compound	space group	system	functional	remark	result
stibnite Sb2S3	Pnma	Zr substituting for Sb (3-fold site), 1 in 16	rVV10	-	substitution energy E_sub -2.82 eV
TaNb3C4	Pm-3m	-	GGA-PBEsol	-	electronic density of states near the Fermi level (within about 0.4 eV) 0.347 states/eV per atom; formation energy referenced to the Fm-3m phases of NbC and TaC -1.496 meV per atom
Sr2Cu2ZrSe5	C2/m	neutral Se interstitial, 30-atom cell, from the pure elements	r2SCAN+SOC	doubtful: it includes the strain energy of another functional's geometry	E_form 1.63 eV
Cu2ZnSnS4	I-42m	Hg substituting for Zn, 1 in 4	BEEF-vdW	doubtful: it includes the strain energy of another functional's geometry	substitution energy E_sub 1.67 eV
Sc4IrPt2Zn	R-3m	La replacing Sc (8-fold site), 1-in-16 replacement	DFT-LDA	doubtful: it includes the strain energy of another functional's geometry	substitution energy E_sub 1.33 eV
Ni7LiCu4	Pmm2	-	r2SCAN meta-GGA	-	V/N 10.8 A^3/atom
Sn5HgSe6	C2/m	-	GGA-PBEsol	-	B_0 57 GPa
Ba2Rh	P42/mnm	neutral Ba interstitial, 24-atom cell	GGA-PBEsol	-	electronic density of states near the Fermi level (within about 0.4 eV) 0.758 states/eV per atom